Computed values

| Compound | Symmetry | Case | Method | Remark | net magnetic moment μ [μ_B/atom] | expt. |
|---|---|---|---|---|---|---|
| Nb₂VC | P6₃/mmc, no. 194 | - | rSCAN | - | 0.51 | - |
| UAs₂ (uranium diarsenide) | Pnma, no. 62 | biaxially strained by +1.2% in the (100) plane | DFT (PBEsol) | - | 0.66 | - |
| HfCo₂P₂ | I4/mmm, no. 139 | - | PBEsol+SOC | - | 0.18 | - |
| CrNbO₃ | R3̄c, no. 167 | - | r2SCAN meta-GGA | - | 1.00 | - |
| MoAlOF₂ | P4/mmm, no. 123 | with the lattice vectors of MoInOF₂ | r2SCAN meta-GGA | doubtful | 0.23 | - |
| Lu₂IrCo | P4/mmm, no. 123 | - | r²SCAN+SOC | - | 0.14 | - |
| VAu₃ | P6₃/mmc, no. 194 | - | HSE06 hybrid DFT | not the ground state | 0.85 | - |
| CrPd₆In | P4/mmm, no. 123 | uniaxial strain ∥ [100]: +1.5% | GAM | - | 0.00 | - |
| Fe₂CoMn₃ | P2/m, no. 10 | biaxially strained by -0.5% in the (010) plane | HSE06 hybrid DFT | - | 0.00 | - |
| SrMnCdP | P4/nmm, no. 129 | - | HSE06 hybrid DFT | - | 1.16 | - |
| Na₂MnSiSe₄ | P4̄, no. 81 | biaxially strained by +1% in the (100) plane | HSE06 hybrid DFT | - | 0.00 | - |
| MnCo₃Al₂ | P4/mmm, no. 123 | - | PBEsol+SOC | - | 0.70 | - |
| CdGd₃O | R3̄m, no. 166 | uniaxial strain ∥ [0001]: -1% | r2SCAN meta-GGA | - | 0.00 | - |
| Sr2FeAsO6 | I4/m | spins alternating (101) planes | HSE06 hybrid DFT | - | 0.00 | - |
| CrSbO₄ (chromium antimonate) | Cmmm, no. 65 | - | WC | - | 0.50 | - |
| UNiSb | P6₃/mmc, no. 194 | - | DFT (PBEsol) | - | 0.71 | - |
| MnMoO₄ (manganese(II) molybdate) | C2/c, no. 15 | - | r²SCAN+rVV10 | not the ground state | 0.83 | - |
| TiFeN | P4/nmm | spins up-down-up-down | sX-LDA | - | 0.00 | - |
| Fe₅Ga₂Si | I4/mmm, no. 139 | biaxially strained by +1.5% in the (001) plane | TM | - | 0.29 | - |
| CuSiO₃ (copper(II) metasilicate) | Pmma, no. 51 | - | rev-vdW-DF2 | not the ground state | 0.20 | - |
| A15 Fe | Pm-3n | - | DFT-LDA | - | 2.11 | Fe (α, bcc, Im-3m): saturation moment per atom 2.216 μB |
| Ti₂MoIr₂CoAl₂ | P4̄m2, no. 115 | - | DFT (PBEsol) | - | 0.04 | - |
| Zr4Co3NiSi4 | I-42m | +1% biaxial strain in the (001) plane | r2SCAN meta-GGA | - | 0.25 | - |
| Rb₂VCl₂Br₄ | I4/mmm, no. 139 | two-up, one-down spin sequence | DFT (PBEsol) | - | 0.04 | - |
| Co₅B₂ | C2/c, no. 15 | - | HSE06 hybrid DFT | - | 1.25 | - |
| Fe₆AlGaB | P6̄, no. 174 | FM | r2SCAN meta-GGA | - | 1.66 | - |
| Co₂Ni₁₂CuAg | Cmmm, no. 65 | - | DFT (PBEsol) | - | 0.65 | - |
| Fe₂Au₃Ge | P6₃/mmc, no. 194 | - | r²SCAN-L | - | 1.03 | - |
| YCrPd6 | P4/mmm | - | DFT (PBEsol) | not the ground state | 0.33 | - |
| MnFe₂ | Fmmm, no. 69 | - | r2SCAN meta-GGA | - | 1.80 | - |
| Co₂AgCu₃Al₂ | R3m, no. 160 | - | DFT-LDA | - | 0.06 | - |
| Cu₄NiSi₂S₇ | C2, no. 5 | pressurized to 1.5 GPa | r2SCAN meta-GGA | - | 0.14 | - |